Simulation summary

ilmenite-type LiNbO3 by PBEsol, with HSE06's band energies -> weighted hole mobility, the mobility times the density-of-states mass to the power 3/2 170 cm²/(V s), hole mobility in the basal plane, where the crystal is tetragonal, trigonal or hexagonal 10 cm²/(V s)
chalcopyrite MgSiP2 by PBEsol, with HSE06's band energies -> weighted hole mobility, the mobility times the density-of-states mass to the power 3/2 85 cm²/(V s), hole mobility in the basal plane, where the crystal is tetragonal, trigonal or hexagonal 220 cm²/(V s)
Cd3BeS4 (I-42m) by PBEsol, with HSE06's band energies -> weighted hole mobility, the mobility times the density-of-states mass to the power 3/2 35 cm²/(V s), hole mobility in the basal plane, where the crystal is tetragonal, trigonal or hexagonal 34 cm²/(V s)
chalcopyrite CuAlS2 by PBEsol, with HSE06's band energies -> weighted hole mobility, the mobility times the density-of-states mass to the power 3/2 75 cm²/(V s), hole mobility in the basal plane, where the crystal is tetragonal, trigonal or hexagonal 50 cm²/(V s)
AgScO2 (P63/mmc) by PBEsol, with HSE06's band energies -> weighted hole mobility, the mobility times the density-of-states mass to the power 3/2 150 cm²/(V s), hole mobility in the basal plane, where the crystal is tetragonal, trigonal or hexagonal 10 cm²/(V s)
ilmenite-type ZnGeO3 (R-3) by PBEsol, with HSE06's band energies -> weighted hole mobility, the mobility times the density-of-states mass to the power 3/2 120 cm²/(V s), hole mobility in the basal plane, where the crystal is tetragonal, trigonal or hexagonal 3 cm²/(V s)
ordered In1.5Al0.5O3 (R-3) by PBEsol, with HSE06's band energies -> weighted hole mobility, the mobility times the density-of-states mass to the power 3/2 110 cm²/(V s), hole mobility in the basal plane, where the crystal is tetragonal, trigonal or hexagonal 2 cm²/(V s)
Rb2GeTeO6 (R3) by PBEsol, with HSE06's band energies -> weighted hole mobility, the mobility times the density-of-states mass to the power 3/2 62 cm²/(V s), hole mobility in the basal plane, where the crystal is tetragonal, trigonal or hexagonal 1 cm²/(V s)